[PBE+D3] theta-aluminum(III) oxide in C2/m, #12, Cl_O (site 2 of 3), 1 in 18 (remark: doubtful: it includes the strain energy of another functional's geometry): energy of substitution = 7.5 eV